| Compound | Symmetry | Case | Functional | Calculated band gap of the bands used, negative for an overlap [eV] |
|---|---|---|---|---|
| Na<sub>3</sub>Cu<sub>3</sub>P<sub>2</sub> | R-3m, #166 | temperature: 300, doping: 20 | r²SCAN's bands with HSE06's correction to the gap (without spin-orbit coupling) | 1.00 |
| K<sub>2</sub>AuBi | Cmcm, #63 | temperature: 600, doping: 19 | r²SCAN's bands with HSE06's correction to the gap (without spin-orbit coupling) | 1.45 |